Task: estimate the r2SCAN result for La2MnNi9 (space group Cmmm).
Answer: magnetic moment 0.54 μB per atom

Q: What does HSE06 give for CaMgNiF6 (space group P-31c)?
A: The largest unsigned sphere-projected magnetic moment among nickel sites is 1.76 μ_B.

Task: estimate the r2SCAN+U result for CeClF2 (space group Cmcm).
Answer: mean atomic volume 18.3 A^3/atom

Q: What does r2SCAN+U give for Bi2GaMnO6 (space group P1)?
A: The elastic constant C24 is -25.4 GPa, the elastic constant C25 is 2.5 GPa, the elastic constant C26 is 14.1 GPa, the elastic constant C34 is -25.5 GPa, the elastic constant C35 is -0.8 GPa and the elastic constant C36 is 4.6 GPa.

Task: estimate the r2SCAN result for AlAu2Sr2 (space group C2/m).
Answer: ħω_p 2.93 eV, root mean square (RMS) electron velocity on the Fermi surface 3.61 ×10⁵ m/s, resistivity–mean free path product (ρλ) 23.5 ×10⁻¹⁶ Ω m², lowest free-carrier plasma energy 2.16 eV, largest intraband plasma frequency 3.52 eV and ρλ product along the best axis 17.5 ×10⁻¹⁶ Ω m²

Task: estimate the r2SCAN+rVV10 result for ThIrSb (space group F-43m).
Answer: bulk modulus B 133 GPa

Task: estimate the r2SCAN result for Zr3Ir2AuZn3 (space group P-62m).
Answer: N(EF) including spin-orbit coupling 0.49 per eV per atom

Q: What does r2SCAN+rVV10 give for H3B3O6 (space group Pnma)?
A: The bulk/shear modulus ratio is 2.46, the longitudinal elastic wave velocity (vl) is 4.32 km/s, the shear-wave speed cs is 2.22 km/s, the Debye velocity is 2.48 km/s, the Debye temperature θD is 352 K and the minimum lattice thermal conductivity κ_min is 1.1 W m⁻¹ K⁻¹.

Q: What does r2SCAN give for Li4MgO6Te (space group C2)?
A: The hole mass 2° off [101] is 1.4 m0, the m*h,b is 2.3 m0 and the hole mass 2° off [10−1] is 7.9 m0.

Q: What does r2SCAN+U shifted to the HSE06 gap give for CoLa2O6Pt (space group R-3)?
A: The optical absorption edge at 1 μm⁻¹ (direct transitions only) is 3.64 eV, the calculated absorption onset relative to the band gap is 0.32 eV, the optical absorption edge at 10 μm⁻¹ (direct transitions only) is 3.84 eV, the linear absorption coefficient (direct transitions, 589 nm) is 0.00 per μm and the theoretical maximum power conversion efficiency of a 0.5 μm thick solar cell from direct absorption is 0.7 %.

Task: estimate the r2SCAN result for Ga2Ir2Y (space group I4/mmm).
Answer: 4d orbital population per Y atom (occupied states) 1.8, normalized first moment of the occupied Y 4d projected density of states about EF -2.76 eV, 5d orbital population per Ir atom (occupied states) 8.0, normalized first moment of the occupied Ir 5d projected density of states about EF -2.65 eV, 4s orbital population per Ga atom (occupied states) 1.1 and normalized first moment of the occupied Ga 4s projected density of states about EF -7.42 eV

Task: estimate the r2SCAN result for Al11IrMg17 (space group Cm).
Answer: N(EF) including spin-orbit coupling 0.32 per eV per atom and cohesion energy calculated with SO coupling 2.67 eV/atom